DFT results

At the r2SCAN level, NaAgSe (P4/nmm) (biaxially strained by +0.75% in the (001) plane) shows an energy relative to the unstrained cell of 0.631 meV/atom and a mean in-plane stress, positive in tension of 0.497 GPa.